Simulation summary

* vanadium aluminum carbide (V2AlC) [P6_3/mmc], vacancy-mediated hafnium diffusion, substitutional on the Al site, paired with V_Al: r2SCAN magnetic moment of Hf (in the lowest state) 0 μB, relaxation volume (in the lowest state) 5.7 Å³, shortest Hf-V distance (in the lowest state) 2.77 Å, shortest Hf-Al distance (in the lowest state) 2.91 Å